Computed values

Compound	Symmetry	Theory	Incompressibility [GPa]	observed
cubic YMgCu₄	F4̄3m, no. 216	r2SCAN meta-GGA	103	-
hexagonal Y₃Zr₂Sb₃	P6₃/mcm, no. 193	DFT (PBEsol)	90	-
Mn2Ga5	P4/mbm	r2SCAN meta-GGA	83	-
rhombohedral Fe₅Ge₂	R3̄m, no. 166	r2SCAN meta-GGA	145	-
TaNb2Be9	R-3m	r2SCAN meta-GGA	162	-
stannite Cu₂CdSiTe₄	I4̄2m, no. 121	r²SCAN+rVV10	57	-
tetragonal Pt₈In	I4/mmm, no. 139	r2SCAN meta-GGA	249	-
orthorhombic ZnPt₃O₆	Cmmm, no. 65	r2SCAN meta-GGA	221	-
MgZn4Te5	P3m1	r²SCAN+rVV10	49	-
orthorhombic Nb₃CP	Cmcm, no. 63	r2SCAN meta-GGA	235	-
monoclinic La₄CoGa	C2/c, no. 15	r²SCAN+rVV10	22	-
ZrF4	P21/c	r2SCAN meta-GGA	102	-
monoclinic Y₂Hf₂N₃	C2/m, no. 12	r2SCAN meta-GGA	166	-
TbPd2Ge	Pnma	r2SCAN meta-GGA	128	-
rhombohedral HgGa₄Sb₄Te	R3m, no. 160	r²SCAN+rVV10	53	-
cubic hafnium (Hf)	Fm3̄m, no. 225	r2SCAN meta-GGA	103	Hf (phase not stated): bulk modulus = 109 GPa (measurement temperature between 1 and 300 K)